Computed values

crystal, system, theory, remark, result
"Ge(100)-(2×1), with one H on each dimer atom", "reaction Ge-H* + SiH4 → Ge-SiH3* + H2, 1.28 nm² cell", HSE06-D3(BJ)//r2SCAN+rVV10, r2SCAN+rVV10 missed its lab check on barriers; other bonds change too, "transition-state energy relative to the adsorbed state 1.83 eV; transition-state level, with the zero of energy at the separated reactants 1.51 eV"
a-SiO₂ (4.1 OH/nm²), "reaction O-H* + GaMe3 → O-GaMe2* + CH4 (first ligand exchange), simulation box cross-sectional area: 1.45 nm2", RPBE//r2SCAN+rVV10, r2SCAN+rVV10 missed its lab check on barriers; one patch of a glass that a learned potential made, barrier height ΔE‡ referenced to the adsorbed reactant state 0.54 eV; energy of the activated complex with the isolated reactants taken as zero 0.60 eV; reverse barrier from the adsorbed products 1.74 eV; overall ΔE‡ including the desorption step (greatest rise from any state to any that follows it) 0.60 eV
clean (10-10) facet of GaN, "etch step NF3(g) → 3 F (each on 1 Ga) + N (on 1 N), which frees N2 (NF3 breaking its N-F bond), simulation box with 0.99 nm² in-plane area", HSE06-D3(BJ)//r2SCAN+rVV10, not checked against measurements, "ΔE‡ relative to the adsorbed reactants 0.41 eV; transition-state energy minus the sum of the isolated reactant energies 0.09 eV; backward activation energy Ea,b 8.15 eV; overall reaction barrier, taken as the greatest climb from any state to one after it 0.41 eV"
"O-precovered Mo(110) (θ = 0.5 ML, threefold hollows, 2×1 structure)", "reaction SiMe3(NMe2) → C5H14NSi* + H* (by C-H scission, on the surface's metal atoms; SiMe3(NMe2) = (dimethylamino)trimethylsilane), 1.12 nm² of surface per supercell", optB88-vdW//r2SCAN+rVV10, r2SCAN+rVV10 missed its lab check on barriers, "transition-state energy relative to the adsorbed state 0.38 eV; transition-state level, with the zero of energy at the separated reactants -0.52 eV"